Formula & Space group & System & Method & Volume [Å³ per atom] \\
\hline
rhombohedral ordered Ge0.5Sn2.5C & R3m & - & HSE12s & 22.0 \\
monoclinic I4 In2 K1 Na1 & P2/m & - & PBEsol & 39.2 \\
orthorhombic Cd2 Mg2 S1 Se3 & Amm2 & - & r²SCAN & 26.6 \\
orthorhombic Li2 Rb2 Se1 Te1 & Imma & -1% axial strain in the [001] direction & mBEEF & 29.6 \\